Simulation summary

Calculations on orthorhombic InS [Pnnm] with TASK yield a calculated band gap of 1.8 eV. Experimentally, it has a band gap of 2.07 eV (β, orthorhombic, indirect). Calculations on PbLa2TiO6 [P21/c] with HSE06 yield a calculated direct gap E$_{g}$,dir of 3.118 eV. Calculations on MoNaCl$_{6}$ [#148] with PET-OMat-S (machine-learned potential) yield a frequency of the lowest Γ-point optical mode (negative values denote imaginary frequencies) of 52.81 cm-1. With r2SCAN, we obtain for MgSrPCl [#156] a frequency of the lowest Γ-point optical mode (negative values denote imaginary frequencies) of 127.4 cm-1, an isotropic average of the lattice thermal conductivity tensor at 300 K of 5.575 W/(m K), a κ$_{lat}$ ⊥ c at 300 K of 6.519 W/(m K), a c-axis lattice thermal conductivity at 300 K of 3.689 W/(m K) and an isotropic average of the lattice thermal conductivity tensor at 300 K in the absence of isotopic disorder of 5.668 W/(m K). Calculations on TeS$_{2}$ [#5] (shear strain of +2.25% between the [001] and [010] directions) with rVV10 (remark: doubtful: it relaxed to a cell whose proportions differ from the given one's by over 8%) yield a frequency of the lowest Γ-point optical mode (negative values denote imaginary frequencies) of 132.9 cm-1. With PBEsol+D3(BJ), we obtain for Sn$_{3}$Ag [#123] a mean density of states in a window of roughly ±0.2 eV centred on E$_{F}$ of 0.452 states/eV per atom and an avg. Fermi velocity v$_{F}$ of 10.17 10⁵ m/s. Calculations on BeNaAs [#129] with HSE06 yield a frequency of the lowest Γ-point optical mode (negative values denote imaginary frequencies) of 108.5 cm-1. With HSE06, we obtain for Mg$_{4}$CsP$_{2}$As [#123] a calculated direct gap E$_{g}$,dir of 2.122 eV and a hole effective mass (harmonic mean over directions) of 1.117 m_0. Calculations on MoTaSSe$_{3}$ [#156] with r²SCAN+D3(BJ) yield a mean atomic volume of 21 Å³ per atom. With PBEsol, we obtain for Sc8Li3Mg [Cm] a mean density of states in a window of roughly ±0.4 eV centred on E$_{F}$ of 1.334 states/eV per atom and a maximum zone-centre phonon frequency ω$_{max}$ of the modelled cell of 323.2 cm-1. Calculations on PdSrH$_{4}$ [#71] with r2SCAN yield a lattice constant a of 4.174 Å, a lattice parameter b of 5.032 Å, a c of 7.056 Å, a density ρ of 4.439 g/cm^3, an average distance from each atom to its closest neighbor of 1.807 Å and a d$_{min}$(H–first shell) of 1.632 Å. Calculations on TiTa$_{2}$Si$_{2}$C$_{5}$ [#156] with r2SCAN yield a mean atomic volume of 12 Å³ per atom.